DFT results

| compound | space group | case | theory | remark | surface energy per unit area [J/m^2] |
|---|---|---|---|---|---|
| Pt2Ge5(20-1) surface | C2/c | - | DFT (r2SCAN) | - | 0.62 |
| Ni4Ga2Ge5 | R-3m | (0001) surface, no spin | DFT (r2SCAN) | - | 0.83 |
| Cs2Cu3O4 | C2/m | (100) surface | r2SCAN+U+rVV10 | - | 0.22 |
| InBa2As2F(110) surface | P4_2/mcm | - | r2SCAN+rVV10 | - | 0.70 |
| Ga2Y2SrO7(103) surface | I4/mmm | - | r2SCAN+rVV10 | - | 1.29 |
| B4AsP3(21-30) surface | P6_3mc | - | r2SCAN+rVV10 | - | 1.79 |
| Cr3Ta3C(110) surface | Fd-3m | treated as non-magnetic | DFT (r2SCAN) | - | 3.42 |
| V5O4(10-1) surface | C2/m | - | DFT (r2SCAN) | - | 1.83 |
| ThOs2P2 | P3221 | (20-21) surface | DFT (r2SCAN) | may be polar | 1.66 |
| Rh2LiO4(021) surface | Pmn2_1 | - | DFT (r2SCAN) | - | 1.33 |
| Co2HfAl | Fm-3m | (110) surface | DFT (r2SCAN) | - | 2.37 |
| AlAgTa(001) surface | P2/m | - | DFT (r2SCAN) | - | 0.90 |
| Ge3Te5(0001) surface | P-3m1 | - | DFT (r2SCAN) | - | 0.01 |
| Ni3Al2Si3 | P4/nmm | (201) surface, no spin | DFT (r2SCAN) | - | 1.59 |
| Ba23HgSb8B8O24(11-20) surface | P3m1 | - | DFT (r2SCAN) | - | 0.77 |
| Zn2BeSi3As6(110) surface | I-42d | - | DFT (r2SCAN) | - | 0.82 |
| YPt4Zn | F-43m | (311) surface | DFT (PBEsol) | - | 1.67 |
| Li3Ti3V5Co8Si8 | R3m | (01-12) surface, no spin | DFT (r2SCAN) | may be polar | 2.54 |
| SnCa2SrTe4(111) surface | Fmm2 | - | DFT (r2SCAN) | - | 0.43 |
| CuMg3AlTe5 | C222 | (401) surface | r2SCAN+rVV10 | - | 0.49 |
| Mg4W3TeO16 | C2 | (100) surface | DFT (r2SCAN) | perhaps lowered by a distortion | 0.84 |
| TiW3 | Immm | (010) surface | DFT (r2SCAN) | - | 3.12 |
| Au3Pd6H(201) surface | Pmmn | - | DFT (r2SCAN) | - | 1.36 |
| Nb2RhO6(210) surface | P4_2/mnm | - | DFT (r2SCAN) | - | 1.06 |